First-principles data

Compound & Space group & Case & Method & Remark & Result \\
\hline
diamond cubic silicon & No. 227 & silver at a substitutional site, charge 0, spin 1/2, about Cs symmetry, nucleus: Si with 3 Si at 2.32 to 2.35 Å and 1 Ag at 2.48 Å, 3.97 Å from the atom with the most spin & hybrid DFT (HSE06) & not the lowest state that a search found; not HSE06's ground state; may be spin-contaminated; sensitive to the k-mesh & spin-up minus spin-down electron count in the atom's Voronoi cell -0.290 electrons; PAW-sphere s spin population of the atom -0.018 electrons; site-projected net spin of p character (PAW sphere) -0.120 electrons; N_d↑ − N_d↓ in the atom's PAW sphere 0.004 electrons \\
4H-silicon carbide & - & complex formed by oxygen at the carbon position and phosphorus at the silicon position, 4H polytype, charge +2, spin 1/2, on the hexagonal site of C and the quasi-cubic site of Si, about Cs symmetry, nucleus: Si with 4 C at 1.87 to 1.91 Å, 2.91 Å from the atom with the most spin & PBEsol on HSE06 geometries & - & spin-up minus spin-down electron count in the atom's Voronoi cell 0.028 electrons \\
α-quartz silica & - & complex formed by aluminum at the silicon position and fluorine at the oxygen position, charge +1, spin 1/2, about C1 symmetry, nucleus: Si with 4 O at 1.59 to 1.65 Å, 1.65 Å from the atom with the most spin & DD-PBE0 on HSE06 geometries & HSE06, which gave the structure, may spread the hole too far & spin-up minus spin-down electron count in the atom's Voronoi cell -0.011 electrons \\
zinc blende Si0.5Ge0.5 & - & copper in an interstitial position, an ordered alloy, charge 0, spin 1/2, about Td symmetry, nucleus: Cu with 4 Si at 2.45 Å and 6 Ge at 2.80 to 2.81 Å, part of the defect and with the most spin & r²SCAN on HSE06 geometries & probably depends on the cell's size & spin-up minus spin-down electron count in the atom's Voronoi cell 0.131 electrons \\
beta-silicon nitride & No. 176 & complex formed by a silicon vacancy defect and oxygen in an interstitial position, charge +3, spin 1/2, about C1 symmetry, nucleus: Si with 4 N at 1.71 to 1.77 Å, 2.68 Å from the atom with the most spin & hybrid DFT (HSE06) & - & spin-up minus spin-down electron count in the atom's Voronoi cell 0.018 electrons; PAW-sphere s spin population of the atom 0.004 electrons; site-projected net spin of p character (PAW sphere) 0.009 electrons; N_d↑ − N_d↓ in the atom's PAW sphere 0.004 electrons \\
m-hafnia & - & zirconium at the hafnium position, charge -1, spin 1/2, about C1 symmetry, nucleus: Hf with 7 O at 2.06 to 2.25 Å, 3.41 Å from the atom with the most spin & PBEsol on HSE06 geometries & - & spin-up minus spin-down electron count in the atom's Voronoi cell 0.037 electrons \\
sinoite (disilicon dinitride oxide) & - & zinc at the silicon position, charge 0, spin 1, about C1 symmetry, nucleus: Si with 1 O at 1.61 Å and 3 N at 1.71 to 1.73 Å, 1.73 Å from the atom with the most spin & DD-PBE0 on HSE06 geometries & - & spin-up minus spin-down electron count in the atom's Voronoi cell -0.001 electrons \\